Computed values

CuPSe in Pnma, (100) surface | DFT (PBEsol) | surface formation energy 0.43 J/m²
Ga2CuAsTe2 in I-4m2, (116) slab | r2SCAN+rVV10 | surface formation energy 0.59 J/m²
AgLaSb2 in P4/nmm, (112) slab | r2SCAN meta-GGA | surface formation energy 0.75 J/m²
Li3Al2 in R-3m, (0001) surface | r2SCAN meta-GGA | surface formation energy 0.67 J/m²
PdHf3C in Cmcm, (011) slab | r2SCAN meta-GGA | surface formation energy 1.98 J/m²
IrMn3 in P6_3/mmc, (10-10) slab | r2SCAN meta-GGA | surface formation energy 1.75 J/m²
YIn2Sn in P4/mmm, (110) surface | r2SCAN meta-GGA | surface formation energy 0.70 J/m²
Fe3PtN in Pm-3m, (100) surface | r2SCAN meta-GGA | surface formation energy 1.78 J/m²
Zr2Ni2Ag in P4/mbm, (111) surface, no spin | r2SCAN meta-GGA | surface formation energy 1.91 J/m²
MnZrSi2 in Immm, (103) slab | r2SCAN meta-GGA | surface formation energy 1.83 J/m²
Ta3MnFe8 in P3m1, (10-10) surface | r2SCAN meta-GGA | surface formation energy 2.77 J/m²
NiGeSb in P21/c, (001) surface, no spin | RPBE | surface formation energy 0.68 J/m²
ordered ZnTe0.25Se0.75 in I-42m, (110) slab | r2SCAN+rVV10 | surface formation energy 0.51 J/m²
Al3Co6Fe in P2_1/m, (10-2) slab | r2SCAN meta-GGA | surface formation energy 2.31 J/m²
Zn8TiGe3Si4P16 in I-4, (114) slab | r2SCAN meta-GGA | surface formation energy 0.97 J/m²
eta2-AlCu in C2/m, (31-2) slab | r2SCAN meta-GGA | surface formation energy 1.43 J/m²
Sr3MgZr4As8O32 in Cm, (100) slab | DFT (PBEsol) | surface formation energy 0.48 J/m²
A15 Nb3Sb, (211) slab | r2SCAN meta-GGA | surface formation energy 2.06 J/m²
LaCa8 in I4/mmm, (301) slab | r2SCAN meta-GGA | surface formation energy 0.50 J/m²
Mn2CuO5 in C2/c, (10-1) slab | r2SCAN+U (remark: perhaps lowered by a distortion) | surface formation energy 1.26 J/m²
MgSnN2 in Pna21, (001) surface | r2SCAN meta-GGA (remark: may be polar) | surface formation energy 2.20 J/m²
Ta2SeS2 in P2_1/m, (10-1) slab | r2SCAN meta-GGA | surface formation energy 0.23 J/m²
anhydrite (CaSO4) in Cmcm, (010) surface | r2SCAN meta-GGA | surface formation energy 0.45 J/m²
langasite-type TaGa3Sr3Si2O14, (11-20) slab | r2SCAN meta-GGA (remark: may be polar) | surface formation energy 1.48 J/m²